Computed values

crystal	space group	system	method	remark	result
cubic boron monoarsenide	F-43m, cubic	interstitial manganese atom (Mn<sub>i</sub>), in the lowest-energy configuration along its migration path	PBEsol	not checked against measurements	lowest eigenvalue of the elastic dipole tensor in charge state 0 (positive for lattice expansion) 7.1 eV; intermediate eigenvalue of the elastic dipole tensor in charge state 0 (positive for lattice expansion) 7.1 eV; largest eigenvalue of the defect force-dipole tensor at charge 0 (positive when the defect expands the lattice) 10.1 eV
amorphous Al<sub>2</sub>O<sub>3</sub> surface with F at an areal density of 7.2 atoms/nm²	-	C atom (bonded to 3 C and Pt) of intact adsorbed Pt(MeCp)Me3, surface coverage 0.90 nm⁻²	r²SCAN on r²SCAN+rVV10 geometries	one small patch, and a learned potential made the glass; the surface is metastable, as it has a lower form	Q<sub>Bader</sub> of C (ground state) -0.05 e; QTAIM charge of C in the presence of the core hole, including the hole's charge -1.18 e; Bader electrons gained by the adsorbate upon core-hole creation (overestimates the charge transfer) 0.07
(101) surface of α-cristobalite SiO<sub>2</sub> with 4.9 Q³ silanols per nm²	-	reaction O-Ta(NMe2)4* + H2S → O-Ta(NMe2)3(SH)* + HNMe2 (co-reactant's ligand exchange; following O-H* + Ta(NMe2)5 → O-Ta(NMe2)4* + HNMe2; the grafted Ta is bonded to one O of the surface), periodic cell with a 1.63 nm² cross section	rev-vdW-DF2//r²SCAN+rVV10	not checked against measurements	adsorption energy prior to reaction (negative values indicate binding) -0.40 eV; energy of the separated products relative to the separated reactants -0.43 eV; reaction energy at the best site found, after byproduct desorption and relative to the separated reactants -0.47 eV; ΔE<sub>rxn</sub> from separated reactants to products still adsorbed on the surface -1.14 eV; desorption energy of the gaseous byproduct 0.71 eV
ordered Hf<sub>0.5</sub>Zr<sub>0.5</sub>O<sub>2</sub>	Cmmm, orthorhombic	hafnium-site copper (CuHf), Δμ<sub>i</sub> = 0 for all elements, relative to the elemental phases	rev-vdW-DF2 with HSE06 band edges	not checked against measurements	defect formation energy at mid-gap 9.12 eV; most stable charge state with the Fermi level at midgap -2 e
protonolysis reaction Ti(OH)F<sub>3</sub>(g) + H<sub>2</sub>O(g) → Ti(OH)<sub>2</sub>F<sub>2</sub>(g) + HF(g)	-	-	PBE0-D3(BJ)//ωB97X-D3(BJ)	the same calculation in ωB97M-V missed its lab check on transition metals' reaction enthalpies	enthalpy of reaction at 298 K 42.5 kJ mol⁻¹
clean NiAl(110) surface	-	ordered monolayer of the sulfonic acid C6H6O3S (R-SO3H → RSO3* + ½ H2, R = phenyl), 2-molecule cell, 4.33 molecules/nm²	optB88-vdW on rev-vdW-DF2 geometries	this kind of calculation missed its lab check; such changes were mostly too negative; noisy by about 0.05 eV	WF shift vs. uncoated substrate -2.67 eV
transition state of the gas-phase reaction Ru(C2H5)Cp(CO)2 + C6H5OH → Ru(OC6H5)Cp(CO)2 + C2H6	-	singlet path, step 1 of 2; second reactant: a molecular model of a phenolic hydroxyl; surface modeled: an oxidised carbon mask, or a resist	ωB97X-D3(BJ)	-	separation of the hydrogen and carbon atoms between which the reaction forms a bond 1.28 angstrom; Mayer bond order for the hydrogen–carbon bond established in the course of the reaction 0.48
reaction Al(N(CH3)2)3* → Al(N(CH3)2)2* + N(CH3)2* on Al-terminated RuAl(100) precovered with 3.1 N(CH3)2 per nm²	-	simulation cell of 1.61 nm² in the surface plane	harmonic transition-state theory on optB88-vdW//rev-vdW-DF2	the same calculation in rev-vdW-DF2 missed its lab check on clean surfaces' barriers; the layer rearranges into a higher form than its reference, and a lower one may exist; the search may have missed a lower arrangement of the layer; may be too fast, as any rise to the separated fragments isn't counted	log₁₀ of the forward rate constant k<sub>f</sub> (s⁻¹) at 200 °C 4.3; log₁₀ of the forward rate constant k<sub>f</sub> (s⁻¹) at 300 °C 5.9; log₁₀ of the forward rate constant k<sub>f</sub> (s⁻¹) at 400 °C 6.9
neutral Si–Ge bond hydrolysis in Si(GeH<sub>3</sub>)(OH)<sub>2</sub>–GeH<sub>3</sub> (SiGe cluster model) in water	-	in neat water with 2 additional explicit waters, associative route	r²SCAN-D4/SMD//B3LYP-D4	this method missed its lab check; the change with temperature is unreliable; ωB97M-V's barriers for Ge and SiGe are far above those from measured etch rates	log10 of the reaction rate per bond in 1/s from the Eyring equation for pure water at 80 °C 1.8; log10 of the reaction rate per bond in 1/s from the Eyring equation for pure water at 160 °C 2.4
polar orthorhombic Hf<sub>0.5</sub>Zr<sub>0.5</sub>O<sub>2</sub> (No. 29) with 3.12% of the anions replaced by N and 1.56% of the O sites vacant to balance charge	-	film orientation (111), biaxial strain +2%, one Hf<sub>16</sub>Zr<sub>16</sub>O<sub>61</sub>N<sub>2</sub> SQS, switching path: uniform, polar ↔ spacer layer swap	r2SCAN	not checked against measurements	ferroelectric switching barrier 39.7 meV per formula unit; energy of the polarization-reversed state with respect to the starting state, for a fixed dopant arrangement 24.6 meV per formula unit; spontaneous polarisation along c, taken as half the switched charge 42.5 μC/cm²
W(C<sub>2</sub>H<sub>5</sub>)Cl<sub>4</sub>* + H* -> WCl<sub>4</sub>* + C<sub>2</sub>H<sub>6</sub>* on W (110)	-	-	harmonic transition-state theory on optB88-vdW//rev-vdW-DF2	the same calculation in rev-vdW-DF2 missed its lab check on barriers; only an estimate, as no saddle converged	log10 of the forward rate constant in s⁻¹ at 200 °C, per site at unit coverages -2.1; log10 of the forward rate constant in s⁻¹ at 300 °C, per site at unit coverages 0.7; log10 of the forward rate constant in s⁻¹ at 400 °C, per site at unit coverages 2.6; lg(k<sub>rev</sub>/s⁻¹) at 300 °C, site-normalised, unit coverages -0.2
cleavage of the Si–N bond of SiF<sub>2</sub>-NH in cyclic SiF<sub>2</sub>NH(SiH<sub>2</sub>NH), a cluster model for silicon nitride, by aqueous HF<sub>2</sub>⁻	-	3 extra explicit H2O, [etchant] = 1 M, associative alternative to the lowest pathway found	LC-ωPBE-D3(BJ)/SMD//B3LYP-D4	this method missed its lab check; ωB97M-V's Si-N barriers are far below those from measured etch rates	Gibbs energy of activation at 25 °C taken as the largest increase from the reactants or any preceding minimum 32.5 kJ mol⁻¹
amorphous form of Ga<sub>2</sub>O<sub>3</sub>	-	Ga atom (neighbours O at 1.83, 1.84 and 1.91 Å; H at 1.58 Å; nearest metal Ga at 3.04 Å; 1.58 Å from the defect) at an O vacancy with one H 3.4 Å away (charge 0; as H on metal; the missing O was bonded to 3 Ga; the metals nearest to the vacant site are Ga at 2.2 Å, Ga at 2.4 Å, Ga at 2.6 Å, Ga at 3.1 Å and Ga at 3.3 Å)	HSE06 on r²SCAN geometries	not checked against measurements; a learned potential made the glass; this method's Ga and In couplings were 30 to 70% too small in two measured radicals; the isotropic part lacks core polarization; this form is never the stable one in HSE06	⁶⁹Ga isotropic hyperfine coupling constant 7.4 MHz; ⁶⁹Ga hyperfine tensor principal component with the smallest absolute value 2.3 MHz; intermediate-magnitude ⁶⁹Ga A-tensor principal component 2.5 MHz; principal ⁶⁹Ga HFCC (largest in magnitude) 17.6 MHz
Sn diffusion along the (11-21)[1-100] symmetric tilt grain boundary in hcp Ru	-	-	RPBE	the same calculation in r2SCAN missed its lab check	substitutional Sn energy relative to the most stable Sn site there 0.00 eV; energy of the Sn–vacancy pair on the Ru lattice sites above the Sn ground-state configuration there 1.20 eV
the reactant complex of the gas-phase ligand exchange Rh(CH3)Cl2 + Al(CH3)3 → Rh(CH3)2Cl + Al(CH3)2Cl	-	triplet	r²SCAN-D4//ωB97X-D3(BJ)	not checked against measurements	enthalpy at 298 K with respect to the infinitely separated reactants -67.1 kJ mol⁻¹
ZrCl4 adsorbed on β-Si3N4(0001) with 6.0 Cl and 6.0 NH per nm²	-	coverage 0.67 per nm², intact	ωB97M-V//r²SCAN+rVV10	not checked against measurements	E<sub>slab</sub>+ads − E<sub>slab</sub> − E<sub>ads</sub>,free -0.39 eV
Cr substituting for Al at the Σ3 (111)[1-10] symmetric tilt grain boundary in CsCl-type RhAl	-	one solute atom per 0.61 nm²	RPBE	not checked against measurements; the fracture surfaces are metastable	solute-induced change in the work of separation per solute atom in the Rice-Wang model, lowest-energy site on either fracture surface (negative = embrittling) -0.37 eV
bare Ir(111) facet	-	reaction F* + SiMe3* → SiMe3F (ligand's removal by a reducing agent's fragment; following SiMe3F → SiMe3* + F*; the grafted Si is bonded to one Ir of the surface), 1.02 nm² slab cell	r²SCAN+rVV10	not checked against measurements; other bonds change too	reverse barrier from the adsorbed products 1.25 eV
rupture of the Si-N bond between SiF<sub>2</sub> and NH in ring SiF<sub>2</sub>NH(SiH<sub>2</sub>NH) (cluster model of silicon nitride) by HF with H<sub>3</sub>O⁺ in water	-	3 additional explicit water molecules, 1 M preassociated etchant, associative pathway	LC-ωPBE-D3(BJ)/SMD//B3LYP-D4	this method missed its lab check	ΔG of the reactant complex vs. separated reactants (25 °C) 29.8 kJ mol⁻¹; free energy of intermediate 1 (adduct) at 25 °C with respect to the separated reactants -80.7 kJ mol⁻¹; G(INT2, adduct) − G(separated reactants) at 25 °C -79.2 kJ mol⁻¹; ΔG(separated reactants → product complex) at 25 °C -138.8 kJ mol⁻¹
amorphous Ga-Zn-O with Ga:Zn = 2:1	-	O atom (bonded to 2 Ga and 1 Zn at 1.88 to 1.93 Å), melt-quench model no. 7, without defects	r2SCAN	such values missed their lab check; a learned potential made the glass	¹⁷O quadrupole coupling C_Q (eQV_zz/h) 5.68 MHz; EFG tensor asymmetry 0.44
initially bare Cu2O(111), after adsorbing 4.8 HCl per nm²	-	1.24 nm² cell	r²SCAN+rVV10	a rebuilt layer, which a real surface needn't reach; from a provisional projection	initial-state average ICOHP of the back bonds to Cu left unbroken, for surface O that gains 1 added H neighbors -3.27 eV; average O-Cu back-bond ICOHP after surface modification (unbroken bonds, surface O with 1 added H) -2.63 eV
H loss from adsorbed SiH<sub>3</sub>N(CH<sub>3</sub>)<sub>2</sub> to give SiH<sub>2</sub>N(CH<sub>3</sub>)<sub>2</sub>* and H* on the Co/Si termination of CoSi(100) after preadsorption of 3.4 CH<sub>2</sub>CHCH<sub>2</sub>/nm²	-	simulation cell of 1.17 nm² in the surface plane	harmonic transition-state theory on r²SCAN+rVV10//rev-vdW-DF2	the same calculation in rev-vdW-DF2 missed its lab check on clean surfaces' barriers; the barrier may be too high, as the path starts above the reactants' lowest state; the layer rearranges into a higher form than its reference, and a lower one may exist; the slab's lower magnetic state isn't used; may be too fast, as any rise to the separated fragments isn't counted	log10 of the reactive sticking probability at 300 °C, assuming no blocking by the layer -0.2
Ta4N5	I4/m	H migration by the interstitial mechanism	r2SCAN	not checked against measurements	diffusion barrier along [001] without ZPE correction 2.00 eV; ZPE-corrected diffusion barrier along [001] 1.95 eV
monoclinic zirconium oxide	-	complex formed by oxygen-site carbon and zirconium-site yttrium (CO–YZr), charge +3, at a 3-fold site of O, C1 symmetry, local vibrational mode: the highest of 3, mainly a stretch of O-C	RPBE at r²SCAN's lattice	its lab check passed, but had no case like this	harmonic vibrational wavenumber 1286 cm^-1
I/Si(100)-(2×1) with I-Si-Si-I dimers	-	etch step (*Si)2(*SiI)SiI + Cl2(g) → (*Si)2SiICl + *SiICl (Cl2 breaking the Si-Si dimer bond), periodic slab with a lateral area of 1.18 nm²	r²SCAN+rVV10	this method missed its lab check on barriers; a lower path may exist; includes the strain of a crowded layer; the saddle may be that of another motion	reaction barrier measured from the adsorbed initial state 1.65 eV; E(TS) − E(separated reactants) 1.42 eV; reverse energy barrier ΔE‡ relative to an intermediate 1.17 eV; overall energy barrier (largest rise from any state to a later one) 1.65 eV
gaseous As(NEtMe)2(OH)	-	name: bis(ethylmethylamino)(hydroxy)arsine	ωB97M-V//ωB97X-D3(BJ)	not checked against measurements; the ion is at best metastable	adiabatic electron affinity -0.67 eV; anion vertical electron detachment energy (VEDE) 1.23 eV
amorphous InGaZnO4 of low density (4.75 g/cm³)	-	O atom (bonded to 1 In, 1 Ga and 1 Zn; 3.84 Å from the defect) at an O vacancy holding one H (charge -1; as H on metal; the missing O was bonded to 2 In, 1 Ga and 1 Zn; nearest metals In at 1.7 Å, Ga at 2.0 Å, In at 2.4 Å, Zn at 2.7 Å and Zn at 3.4 Å)	LAK on r²SCAN geometries	such values missed their lab check; a learned potential made the glass; it may ionize in a larger cell; metals trap two of the electrons, and in HSE06 such forms are almost never as stable as charge +1	¹⁷O quadrupole coupling C_Q (eQV_zz/h) 4.42 MHz
the reaction CH3CC* → CH2CC* + H* on Al-terminated Ni2Al3(10-11)	-	-	r²SCAN+rVV10//rev-vdW-DF2	not checked against measurements	ΔE of reaction with adsorbates at infinite separation -0.10 eV
the aqueous cleavage of the Si-Si bond of Si(SiH3)2(OH)-SiH3 (a cluster model of silicon) by NH3	-	3 further explicit waters, etchant at 1 mol/L, an alternative to the lowest path found, direct path with no adduct	ωB97M-V/C-PCM//B3LYP-D4	this method missed its lab check	Gibbs energy of activation at 25 °C taken as the largest increase from the reactants or any preceding minimum 121.4 kJ mol⁻¹
bare Mo(110)	-	band of the Mo-C stretch of C bonded to three Mo, O and W (mixed with the skeletal bend at C bonded to O and W; skeletal bend at W bonded to five C and four Mo; the higher in wavenumber of 2 such; one mode per cell) at the reacting site after the step W(CO)6 → W(CO)5* + CO*, 1.1 nm² cell	r²SCAN+rVV10	not checked against measurements; the product may have lower forms	infrared intensity I<sub>⊥</sub> (per cell, field perpendicular to the surface plane) 0.0 km/mol
AlN (aluminium nitride)	-	complex formed by aluminum-site calcium and aluminum-site germanium (CaAl–GeAl), most stable configuration of each charge state	HSE06	not checked against measurements	lowest eigenvalue of the elastic dipole tensor in charge state +1, with the Fermi level at the VBM (positive for lattice expansion) 13.6 eV; median eigenvalue of P<sub>ij</sub> for q = +1 and E<sub>F</sub> = E<sub>v</sub> (positive = lattice expansion) 15.2 eV; elastic dipole tensor, max. principal value (q = +1, E<sub>F</sub> at VBM, > 0 for expansion) 20.3 eV
bilayer of GaSe-type Ga2SSe (Se-Ga-Ga-S from the bottom) on GaSe in AbbA CbbC stacking	-	stacking sequence read from the bottom up, capital letters denote anions, lattice-matched by strain	optB86b-vdW	not checked against measurements; sensitive to the choice of valence shells	energy vs. the AbbA BaaB stacking 0.01 meV per unit cell; interlayer distance between facing atomic planes 3.212 angstrom